Computed values

When RhIr2O6 in #136 is calculated with r2SCAN meta-GGA (remark: the magnetic order is undecided), the magnetic moment is 0.00 μB per atom.
When tetragonal FeSi2 is calculated with r2SCAN meta-GGA (remark: the magnetic order is undecided), the magnetic moment is 0.05 μB per atom.
When SrNb3F9 in #2 is calculated with r2SCAN meta-GGA, the magnetic moment is 0.00 μB per atom.
When La5Tl3 in P4/ncc is calculated with r2SCAN meta-GGA, the magnetic moment is 0.03 μB per atom.